Co8SnGe [C2/m] / rVV10 / magnetic moment 1.0 μB/atom